Computed values

compound, case, functional, remark, ground-state q_Bader(Ru) [e], "Ru Bader charge (core-hole state, incl. hole charge) [e]"
bare Ru(0001) surface, "surface Ru atom (bonded to 9 Ru, and to S of the adsorbate; 0.2 Å above the adsorbate-free surface's top heavy atom) beside reacted SF6 (split into F3S (on Ru) and 3 × F (on Ru)), coverage 0.99 × 10¹⁴ cm⁻²", r²SCAN on r²SCAN+rVV10 geometries, other products may be lower, -0.01, -0.32